First-principles data

Q: What does GGA-PBEsol give for the close-packed step with a triangular microfacet (type B) between (111) terraces of NiSi2 (fluorite structure, unreconstructed, terrace ending in a whole Si-Ni-Si layer, one layer high, from the vicinal (110) surface with terraces 4.4 Å wide, third lowest-energy edge termination in PBEsol at midway chemical potentials, whose least coordinated atom is Si with 3 neighbours, with 1 more Si atom per period than the crystal and its terraces would have) (remark: such dipoles came out smaller than the few measured ones)?
A: The dipole moment per step-edge period μ_step (positive for a work function decrease) is -0.176 D.

Q: What does r2SCAN+rVV10 give for a Hf substitutional on Sn in romarchite (SnO)?
A: The Bader charge on Hf for defect charge state q = +1 is 2.14 e.

Task: estimate the r2SCAN+rVV10 result for the short-circuited Ru(0001)/Pca2_1-Hf0.5Zr0.5O2(111)/Ru(0001) heterostructure (6 cation planes thick, ordered alloy, hcp Ru strained to fit the film, abrupt single-domain model, polarization counted from cubic fluorite, with Nb in place of all the outermost cations and 1/2 O added for each outermost cation at its top interface, polarized toward the top interface) (remark: not checked against measurements; the film became distorted at an interface).
Answer: polarisation along the film normal at mid-thickness as a proportion of its bulk value 110 %

Task: estimate the PBE0-D3(BJ)/SMD//B3LYP-D4 with 12 explicit outer waters result for the aqueous equilibrium [Al(OH)3(H2O)2] ⇌ [Al(OH)4]⁻ + H2O + H⁺ (remark: the same calculation in ωB97M-V/SMD missed its lab check; the method's mean absolute error on like measurements is 2.2 log units).
Answer: −log₁₀ Ka (T = 25 °C) 3.3

Task: estimate the r2SCAN+rVV10//rev-vdW-DF2 result for the reaction Mo(NH)(OH)* → Mo(NH)* + OH* on Mo/N-terminated β-Mo2N(001) (remark: the same calculation in rev-vdW-DF2 missed its lab check; the program warned about an electronic state).
Answer: forward barrier Ea,fwd, referenced to the adsorbed reactant 1.64 eV

Task: estimate the RPBE//rev-vdW-DF2 result for Al(CH3)3(ads) on W(110) (remark: the same calculation in rev-vdW-DF2 missed its lab check; some starts fell apart, so it may be short-lived).
Answer: ΔE_ads (negative for stable adsorption) -0.60 eV and formation energy relative to Al(s), CH4(g) and H2(g) 1.50 eV

Q: What does r2SCAN ΔSCF on r2SCAN+rVV10 geometries give for a surface Pt atom (bonded to 9 Pt, and to O of the adsorbate; 0.1 Å above the adsorbate-free surface's top heavy atom) beside the adsorbed product of the step MoO2Cl2 → MoO2Cl* + Cl* on bare Pt(111) slab (coverage 0.94 × 10¹⁴ cm⁻²) (remark: its lab check passed, but had no case like this; the program warned about the relaxation's electronic state; the product may have lower forms)?
A: The Pt 4f7/2 core-electron binding energy (CEBE) from EF on a scale anchored to one measured line is 71.29 eV, the Pt 4f7/2 CLS relative to the substrate component is 0.23 eV, the Pt 4f7/2 initial-state shift vs. the substrate line is 0.20 eV and the final-state term of ΔEB(Pt 4f7/2) relative to the substrate peak is 0.03 eV.

Q: What does B2GP-PLYP-D3(BJ)//ωB97X-D3(BJ) give for the gas-phase dissociative electron attachment e⁻ + NHiPr → iPr⁻ + NH (parent molecule: isopropylaminyl radical) (remark: not checked against measurements)?
A: The thermodynamic threshold (T = 0 K) is 3.56 eV.

Q: What does DD-r2SCAN give for a Co substitutional on Si in zinc-blende SiGe (space group F-43m) (atomically ordered alloy, global-minimum geometry for each charge state q) (remark: not checked against measurements)?
A: The defect relaxation volume for q = 0 is -2.3 Å³, the minimum dE_f/dε over defect orientations for biaxial tensile strain in the (001) plane, charge state 0 is -25 meV/%, the maximum dE_f/dε over defect orientations for biaxial tensile strain in the (001) plane, charge state 0 is 99 meV/%, the strain sensitivity of the defect formation energy under [110] uniaxial tensile stress, signed minimum over orientations (q = 0) is -12 meV/% and the rate of change of the formation energy with uniaxial-stress tensile strain along [110], q = 0, highest value over orientations is 48 meV/%.

Q: What does HSE06 on r2SCAN geometries give for an O atom (bonded to 1 Ga and 3 Zn; to 1 Ga and 2 Zn without the defect; 3.54 Å from the defect) at interstitial H (charge -1; as a hydroxyl; nearest metals Ga at 2.4 Å, Zn at 2.5 Å, Zn at 2.5 Å, Zn at 2.6 Å and Zn at 3.0 Å) in amorphous Ga-Zn oxide (Ga:Zn = 1:5) (remark: such values missed their lab check; a learned potential made the glass; it may ionize in a larger cell; metals trap two of the electrons, and in HSE06 such forms are almost never as stable as charge +1; includes a lasting rearrangement of the glass)?
A: The C_Q(¹⁷O) is 1.82 MHz.

Q: What does PBE0-D3(BJ)/SMD//B3LYP-D4 give for Ge-Si bond breaking by H2O in the water-solvated Ge(SiH3)3-SiH3 cluster model of SiGe (direct mechanism in pure water, no adduct, 3 extra explicit H2O, alternative to the lowest-energy path found) (remark: this method missed its lab check; ωB97M-V's barriers for Ge and SiGe are far above those from measured etch rates)?
A: The largest free energy barrier at 25 °C measured from the reactants or any preceding minimum is 222.5 kJ/mol.

Task: estimate the ωB97X-D3(BJ) result for the reactant complex of the gas-phase protolysis Al(CH3)2Cl + HN(CH3)2 → Al(N(CH3)2)(CH3)2 + HCl (singlet).
Answer: d(Al–Cl) for the bond broken by the reaction 2.17 Å, MBO of the Al–Cl bond that breaks in the reaction 1.00, d(H–N) for the bond broken by the reaction 1.02 Å, MBO of the H–N bond that breaks in the reaction 0.94, r_Al–N (bond formed during the reaction) 2.04 Å and bond order (Mayer) of the Al–N bond formed on going from reactants to products 0.51

Task: estimate the r2SCAN+rVV10 result for a freestanding MgO thin film with (110) surfaces and 16 cation layers derived from the Fm-3m rocksalt structure (without adsorbed species) (remark: not checked against measurements).
Answer: average cation Bader charge in cation layer 1 from the surface (averaged over both surfaces) 1.65 e, average cation Bader charge in cation layer 2 from the surface (averaged over both surfaces) 1.66 e, average cation Bader charge in cation layer 3 from the surface (averaged over both surfaces) 1.67 e, average cation Bader charge in cation layer 4 from the surface (averaged over both surfaces) 1.67 e, average cation Bader charge in cation layer 5 from the surface (averaged over both surfaces) 1.67 e and average cation Bader charge in cation layer 6 from the surface (averaged over both surfaces) 1.67 e

Task: estimate the LC-ωPBE-D3(BJ)/SMD//B3LYP-D4 result for the aqueous cleavage of the Ge-O bond of GeCl(OH)2-OGeH3 (a cluster model of GeO2) by water (3 further explicit waters, in pure water, associative path) (remark: this method missed its lab check).
Answer: free energy of the pre-reaction complex with respect to the isolated reactants at 25 °C 14.4 kJ/mol, Gibbs energy of activation Δ‡G for TS1 measured from the isolated reactants (formation of the Ge-O bond, 25 °C) 27.9 kJ/mol, Gibbs energy change from the separated reactants to the first intermediate (adduct) at 25 °C 13.7 kJ/mol, Gibbs free energy of the second intermediate (adduct) relative to the separated reactants at 25 °C 27.5 kJ/mol, ΔG(INT3, adduct) vs. separated reactants at 25 °C 15.5 kJ/mol and ΔG‡ of TS4 (Ge–O bond scission) measured from the separated reactants at 25 °C 32.3 kJ/mol

Task: estimate the r²SCAN result for Ge-doped m-ZrO2 (P21/c), 6.25 cat% Ge (polar-phase (001) in-plane lattice, ε∥ = -1%, this phase in its lowest-energy epitaxial orientation, single quasirandom Zr30Ge2O64 supercell) (remark: not checked against measurements).
Answer: min(apc, bpc, cpc) 5.003 Å, intermediate pseudo-cubic cell parameter 5.265 Å and largest of the three pseudocubic cell lengths 5.341 Å

Q: What does r2SCAN+rVV10 give for 3-atom Al cluster on the clean buckled-dimer Ge(100)-p(2×2) surface (most stable configuration found, no reaction with the surface) (remark: this method missed its lab check; may include a change of the surface itself)?
A: The island binding energy per atom with respect to well-separated adatoms (> 0 if bound) is 0.58 eV, the energy required to detach a single atom from the cluster onto the bare surface as an isolated adatom is 0.48 eV, the formation energy per atom relative to the bulk metal is 0.15 eV and the Eb/n relative to isolated gas-phase atoms (positive = bound) is 3.59 eV.